DFT results

Se-substituted In₂O₃ (Ia-3, 3.12% of In atoms replaced, dopant density 9.5×10²⁰ cm⁻³), neutral impurity under periodic boundary conditions, site surrounded by 6 O, site-symmetry group 1, cell held at the undoped r2SCAN lattice, without spin-orbit coupling; TASK on r2SCAN geometries (remark: not checked against measurements; another form is close in energy, and other methods may prefer it); theoretical mean energy of the lowest dopant-induced gap band relative to the valence-band maximum: 0.09 eV; theoretical minimum energy of the lowest impurity band in the band gap, measured from the valence band maximum: 0.07 eV; theoretical maximum energy of the lowest defect band in the gap above the valence band edge: 0.10 eV; fractional occupation of the lowest impurity band within the gap: 100 %; share on Se of the lowest impurity band in the gap: 0.0 %; weight on Se neighbor sites of the lowest-lying impurity band in the gap: 23 %